DFT results

According to rev-vdW-DF2//r²SCAN+rVV10, the reaction O-AlMe2* + O → O-AlMe(CH2)* + OH (hydrogen abstraction by a radical; following O-H* + AlMe3 → O-AlMe2* + CH4; the grafted Al is bonded to one O and one OH of the surface) on α-cristobalite SiO2(101) with 4.9 single Si-OH groups per nm² (1.63 nm² simulation cell) (remark: not checked against measurements; its electronic state is in doubt) has an energy of reaction from isolated reactants to adsorbed products, before any product desorbs of -0.93 eV and a product desorption energy of 0.65 eV.
At the LAK on r²SCAN geometries level, 3C-SiC:Te (F-43m, [Te] = 1.5×10²¹ cm⁻³, 3.12% of C sites) (neutral dopants on a regular lattice, r2SCAN cell of the dopant-free crystal, SOC off) (remark: not checked against measurements) shows an electron–dopant scattering potential (rms matrix element × cell volume) for states 1.44 Å⁻¹ apart and 0.00 eV from the band edge of 210 eV Å³.
At the r2SCAN level, a Ga atom (bonded to 4 O; 2.77 Å from the defect) at an O vacancy holding one H (charge -1; as H on metal; the missing O was bonded to 1 In and 2 Ga; nearest metals Ga at 1.5 Å, In at 1.6 Å, Ga at 2.3 Å, Ga at 3.3 Å and Zn at 3.6 Å) in amorphous In-Ga-Zn-O (In:Ga:Zn = 1:4:1) (remark: not checked against measurements; a learned potential made the glass; metals trap two of the electrons, and in HSE06 such forms are almost never as stable as charge +1; without the cell's charged background, about 0.2 eV higher per unit of positive charge; with the core hole its sign may differ) shows a Ga 1s XPS binding energy shift (initial-state approximation) referenced to the mean of all Ga sites in the defect-free film of 0.23 eV and an initial-state Ga 1s core-level shift (CLS) from the same atom's binding energy in the pristine structure of -0.02 eV.
At the HSE06 on r²SCAN+rVV10 geometries level, polar orthorhombic (Pca21) HfO2 with Ca on 3.12% of the cation sites and compensating vacancies on 1.56% of the O sites ((001) film at -1% biaxial strain, one quasi-random Hf31CaO63 cell, uniform polarization reversal through the tetragonal structure) shows a calculated energy gap (at the transition state) of 5.74 eV.